DFT results

We ran HSE06 (partly with r2SCAN force constants) + T-matrix and Boltzmann transport on oxygen incorporated on the carbon sublattice (O_C) in 4H-silicon carbide (4H polytype, hexagonal (h) C site, neutral, O relaxed off the site, averaged over directions) (remark: the same calculation in r2SCAN missed its lab check; from a small supercell, whose images affect the defect strongly) and found that its defect concentration nd that lowers κL by 10% at 300 K is 1.8e+18 per cm³ and its defect concentration nd that lowers κL by 50% at 300 K is 3.7e+19 per cm³.